Formula; Space group; System; Theory; Relative energy vs. the wurtzite polymorph [meV atom⁻¹]
4H-zinc monosulfide; -; initial space group P63mc, form 2; PET-OMat-S+D3(BJ) (machine-learned potential); -1.81
hexagonal aluminium nitride; P-6m2; -; MACE-MPA-0 (machine-learned potential); 750.7